{"compound": "tetragonal InNi6Ta", "space_group": "P4/mmm, tetragonal", "method": "MACE-MPA-0 (machine-learned potential)", "bulk modulus B [GPa]": 179}